Calculated properties

tetragonal MgTi2Rh3 (P4/mmm) was studied in DFT-PBEsol (remark: without LO-TO splitting), where its top zone-centre optical mode equals 334 cm^-1.
Mn3Pt2 (P4/mmm) was studied in WC (remark: not the ground state; doubtful), where its average DOS within approximately ±0.2 eV of the Fermi level equals 0.716 states/eV per atom, its spin polarization near the Fermi level equals 11.33 % and its largest local magnetic moment (spin contribution) equals 3.824 μB.